Simulation summary

Pb2ZrTiO6 (Amm2), (010) surface, 4.0 Å film by r2SCAN → calculated band gap 1.74 eV